Simulation summary

[HSE] amorphous Se-Si-Sb (11 at.% Si and 8 at.% Sb, balance Se) (remark: a learned potential made the glass; the network and its density may be an artifact of the potential): computed gap without tail states = 2.301 eV
[HSE] amorphous Sb13As11Se57.8Te18.2 (remark: a learned potential made the glass; the network and its density may be an artifact of the potential): computed gap without tail states = 1.765 eV
[HSE] amorphous Se-Sb (21 at.% Sb, balance Se) (remark: a learned potential made the glass; the network and its density may be an artifact of the potential): computed gap without tail states = 2.049 eV
[HSE] amorphous Sb25Se75 (remark: a learned potential made the glass; the network and its density may be an artifact of the potential): computed gap without tail states = 1.957 eV
[HSE] amorphous Se-Sb-Ge (22 at.% Sb and 10 at.% Ge, balance Se) (remark: a learned potential made the glass): computed gap without tail states = 2.151 eV
[HSE] amorphous SbSe4 (remark: a learned potential made the glass; the network and its density may be an artifact of the potential): computed gap without tail states = 2.039 eV
[HSE] amorphous S-Sb-Si (24 at.% Sb and 12 at.% Si, balance S) (remark: a learned potential made the glass; the network and its density may be an artifact of the potential): computed gap without tail states = 2.938 eV
[r2SCAN+D3] amorphous S-Se-Sb (24.2 at.% Se and 22 at.% Sb, balance S) (remark: a learned potential made the glass; the network and its density may be an artifact of the potential): computed gap without tail states = 1.731 eV